First-principles data

Q: What does rev-vdW-DF2 give for the reaction C2H2* → CHC* + H* on Ru(10-15) (remark: this method missed its lab check)?
A: The intrinsic activation energy of the surface step, from the adsorbed reactant is 0.15 eV and the transition-state energy relative to the gas-phase reactant is -3.18 eV.

Task: estimate the r2SCAN+rVV10//rev-vdW-DF2 result for the surface reaction MoOF₂_ads → MoOF_ads + F_ads on single-crystal Mo(111) (remark: the same calculation in rev-vdW-DF2 missed its lab check).
Answer: intrinsic activation energy of the surface step, from the adsorbed reactant 0.32 eV

Q: What does RPBE//rev-vdW-DF2 give for the surface reaction SiHCl₂_ads → SiCl₂_ads + H_ads on single-crystal Rh(211) (remark: the saddle is mainly another motion than the bond's breaking)?
A: The intrinsic activation energy of the surface step, from the adsorbed reactant is 0.31 eV.